Calculated properties

| formula | symmetry | method | remark | result |
|---|---|---|---|---|
| orthorhombic TeO2 | Pmc2_1, No. 26 | r2SCAN meta-GGA | signs depend on the cell's orientation | SHG tensor component d33 -11.7 pm/V; SHG tensor component d31 -10.5 pm/V; SHG tensor component d32 -0.74 pm/V |
| tetragonal Cu4ZrTe4 | I-42m, No. 121 | r2SCAN meta-GGA | signs depend on the cell's orientation | SHG tensor component d14 -84.8 pm/V |
| tetragonal Ta2Ir2GaSb | I-42d, No. 122 | r2SCAN meta-GGA | signs depend on the cell's orientation | SHG tensor component d14 -66.3 pm/V |
| hexagonal ZnS | P6_3mc, No. 186 | r2SCAN meta-GGA | signs depend on the cell's orientation | SHG tensor component d33 11.5 pm/V; SHG tensor component d31 -5.55 pm/V |
| orthorhombic ScAlTe3 | Ama2, No. 40 | r2SCAN meta-GGA | signs depend on the cell's orientation | SHG tensor component d33 -30.2 pm/V; SHG tensor component d31 17.8 pm/V; SHG tensor component d32 -0.12 pm/V |
| HgZn3S4 | P-43m | r2SCAN meta-GGA | signs depend on the cell's orientation | SHG tensor component d14 20.5 pm/V |
| tetragonal SrCaTi2N4 | P4mm, No. 99 | r2SCAN meta-GGA | signs depend on the cell's orientation | SHG tensor component d31 4.08 pm/V; SHG tensor component d33 0.81 pm/V |
| tetragonal Sr3GeO5 | I4cm, No. 108 | r2SCAN meta-GGA | signs depend on the cell's orientation | SHG tensor component d33 0.95 pm/V; SHG tensor component d31 -0.43 pm/V |
| Ca2MgSi2O7 | P-421m | r2SCAN meta-GGA | signs depend on the cell's orientation | SHG tensor component d14 0.07 pm/V |
| Cs2LiVO4 | Cmc21 | r2SCAN meta-GGA | signs depend on the cell's orientation | SHG tensor component d31 2.94 pm/V; SHG tensor component d33 -2.06 pm/V; SHG tensor component d32 -0.75 pm/V |
| MgCd4Se5 | R3m | r2SCAN meta-GGA | signs depend on the cell's orientation | SHG tensor component d33 -25.5 pm/V; SHG tensor component d22 21.1 pm/V; SHG tensor component d31 13.2 pm/V |
| BaZrSi3O9 | P-6c2 | r2SCAN meta-GGA | signs depend on the cell's orientation | SHG tensor component d22 0.51 pm/V |